Calculated properties

Sc5RhAg4 in P4/mmm, tetragonal, Ta at the Sc position (Ta_Sc) (next to 8 Ag), 1/20 substitution by MACE-MPA-0 (machine-learned potential) => substitution energy 2.06 eV
InGa5N2As4 in Pm, monoclinic, Bi at the As position (Bi_As) (site 3 of 4), 1/8 substitution by hybrid DFT (HSE06) (remark: doubtful: it includes the strain energy of another functional's geometry) => substitution energy 1.55 eV
Ga2AlN2P in P63mc, C substituting for P, 1 in 6 by hybrid DFT (HSE06) => substitution energy 0.56 eV
Zr2Pt2AlBi in Fdd2, orthorhombic, Au at the Pt position (Au_Pt), 1/8 substitution by r2SCAN+rVV10 => substitution energy 2.18 eV
BeLa3AlS7 in P63, Sn substituting for Al, 1 in 4 by r2SCAN+D3(BJ) => substitution energy 3.04 eV
Pd2NiAg3Sn2 in Pm, monoclinic, Pt at the Pd position (Pt_Pd) (site 2 of 2), 1/8 substitution by hybrid DFT (HSE06) => substitution energy 0.20 eV
InVO4 in Cmcm, Sc substituting for V, 1 in 6 by DFT (PBEsol) => substitution energy 3.64 eV
MnGaGe in P4/nmm, tetragonal, Re at the Mn position (Re_Mn), 1/8 substitution by DFT (r2SCAN) => substitution energy 0.51 eV
InAlO3 in R3, rhombohedral, Si at the Al position (Si_Al) (site 2 of 2), 1/8 substitution by DFT-LDA (remark: doubtful: it includes the strain energy of another functional's geometry) => substitution energy 1.92 eV
Mg2Au3Ag3 in Immm, orthorhombic, Ni at the Au position (Ni_Au) (14-fold site), 1/12 substitution by PET-OMat-S (machine-learned potential) => substitution energy 0.93 eV
Mg2Pb3S3Se2 in C2/m, monoclinic, As at the S position (As_S) (next to 3 Mg and 3 Pb), 1/9 substitution by LAK (remark: doubtful: it includes the strain energy of another functional's geometry) => substitution energy 2.52 eV
WCo4Al in P-3m1, trigonal, Fe at the Co position (Fe_Co) (site 2 of 3), 1/24 substitution by DFT (r2SCAN) (remark: doubtful) => substitution energy 0.01 eV